Computed values

| Formula | Symmetry | Theory | Remark | Formation energy per atom [eV/atom] | observed |
|---|---|---|---|---|---|
| Ag$_{2}$Sr$_{2}$AsPO$_{8}$ | Amm2 | HSE06 | - | -1.99 | - |
| Pt$_{2}$ZrS$_{2}$Se$_{4}$ | C2/m | rev-vdW-DF2 | doubtful: it includes the strain energy of another functional's geometry | -0.68 | - |
| silver antimony diselenide (AgSbSe$_{2}$) | Pnma | BLYP | doubtful: it includes the strain energy of another functional's geometry | -0.12 | AgSbSe2 (Fm-3m): formation enthalpy -91 kJ/mol (298 K, EMF) |
| BiCd$_{4}$TeSBr | I$\bar{4}$m2 | r2SCAN | - | -0.40 | - |
| Ag$_{2}$Ti | P4/nmm | optB88-vdW | - | -0.05 | - |
| SnMgRb$_{2}$Se$_{4}$ | I$\bar{4}$ | r2SCAN+D3(BJ)-ATM | doubtful: it includes the strain energy of another functional's geometry | -1.16 | - |
| Fe$_{2}$YP$_{2}$ | I4/mmm | PET-OMat-S (machine-learned potential) | - | -1.03 | - |
| Mo$_{3}$TiC$_{2}$N$_{2}$ | P$\bar{3}$m1 | LDA | doubtful: it includes the strain energy of another functional's geometry | -0.79 | - |